Ti3Ru4Zn (10-11) in R-3m, Zn termination above Ru and, on the other side, Ru termination above Ti, Ru, Ti, Ru and Ti / DFT-r2SCAN / mean surface energy: 2.65 J/m² / mean tensile surface stress averaged over directions: 2.1 N/m
YFe6Ga6 (101) in Immm, Ga termination above Ga and 4 Fe and, on the other side, YFe2Ga2 termination above Ga / DFT-r2SCAN / mean surface energy: 1.65 J/m² / mean tensile surface stress averaged over directions: 0.5 N/m
Hf2In (001) in I4/mmm, In termination above Hf and, on the other side, Hf termination above Hf / DFT-r2SCAN / mean surface energy: 1.65 J/m² / mean tensile surface stress averaged over directions: 0.7 N/m
La2Rh2CuGe3 (001) in Amm2, a half layer of La termination above Ge and 2 Rh and, on the other side, a half layer of La termination above Ge and Cu / DFT-r2SCAN / mean surface energy: 1.29 J/m² / mean tensile surface stress averaged over directions: 1.0 N/m